Simulation summary

## MgPd$_{3}$H (Pm$\bar{3}$m)
r2SCAN results
magnetization M: 0.00 μ_B/atom